{"formula": "trigonal Cl6 Hg1 Na1 Sc1", "sg": "No. 163", "xc": "r²SCAN+rVV10", "electrons per atom (filled shells, Hg 5d)": 10, "band centre from the valence band top (filled shells, Hg 5d) [eV]": -4.96, "electrons per atom (filled shells, Sc 3d)": 1.5, "electrons per atom (filled shells, Cl 3p)": 5.5, "band centre from the valence band top (filled shells, Cl 3p) [eV]": -1.53}
{"formula": "tetragonal Sb2 Si1 Ti4 V1", "sg": "No. 140", "xc": "r2SCAN", "electrons per atom (filled shells, Sb 5s)": 1.5, "band centre from the Fermi level (filled shells, Sb 5s) [eV]": -10.60, "electrons per atom (filled shells, Sb 5p)": 3.8, "band centre from the Fermi level (filled shells, Sb 5p) [eV]": -4.01}
{"formula": "monoclinic Cu2 Nb3 Ti2", "sg": "No. 12", "xc": "r2SCAN", "elastic constant (C46) [GPa]": -4.0}
{"formula": "monoclinic C12H4F6", "sg": "No. 15", "xc": "r²SCAN+rVV10", "mean electron effective mass [m_e]": 11.00}
{"formula": "La2Pd4Au2Ge", "sg": "I4/mmm", "xc": "r2SCAN", "mean Bader basin volume (La) [Å³]": 20.7, "mean Bader basin volume (Pd) [Å³]": 20.2, "mean Bader basin volume (Au) [Å³]": 23.1, "mean Bader basin volume (Ge) [Å³]": 14.5}
{"formula": "tetragonal Ge1 Mg1 Rh1", "sg": "No. 139", "xc": "r2SCAN", "shear modulus [GPa]": 52.4, "Young's modulus [GPa]": 134, "Poisson ratio": 0.28, "density [g/cm³]": 6.52, "hydrostatic bulk modulus [GPa]": 104, "universal anisotropy index": 0.67}
{"formula": "thomsenolite (NaCaAlF6·H2O)", "xc": "r2SCAN", "nearest neighbours (O–H) [Å]": 0.97, "nearest neighbours (H–F) [Å]": 1.71, "nearest neighbours (Al–F) [Å]": 1.79, "nearest neighbours (Ca–F) [Å]": 2.29, "nearest neighbours (Na–F) [Å]": 2.31}
{"formula": "Fr2TlF4", "sg": "I4/mmm", "xc": "r2SCAN", "states at the Fermi level [per eV per atom]": 0.16}